Simulation summary

underdense amorphous InGaZnO4 of density 4.75 g/cm³, O atom (bonded to 1 In and 3 Zn; 3.55 Å from the defect) at interstitial H (charge -1; as H on metal; nearest metals Ga at 1.7 Å, Zn at 1.7 Å, Zn at 3.4 Å, In at 3.6 Å and Zn at 3.6 Å)
functional: HSE06 on r2SCAN geometries
remark: such values missed their lab check; a learned potential made the glass; usually not the lowest form at this charge; the sign means little, as η is near 1
¹⁷O quadrupolar coupling constant C_Q: -3.10 MHz

gas-phase electron–SeCl(NCO) collision process yielding the Se(NCO)⁺ fragment ion, a neutral Cl atom and 2 free electrons
functional: ωB97M-V//ωB97X-D3(BJ)
remark: not checked against measurements
thermochemical onset at 0 K: 11.52 eV

gaseous Si(SiH3)F3, name: trifluoro(silyl)silane
functional: ωB97X-D3(BJ)
ZPVE: 0.944 eV
harmonic frequency of the softest vibrational mode: 74 cm⁻¹
ω_max (harmonic): 2274 cm⁻¹

the gas-phase dissociative ionization e⁻ + ZnMe(OiPr) → Zn(OiPr) + CH3⁺ + 2 e⁻
functional: PBE0-D3(BJ)//ωB97X-D3(BJ)
remark: not checked against measurements
thermochemical onset at 0 K: 13.10 eV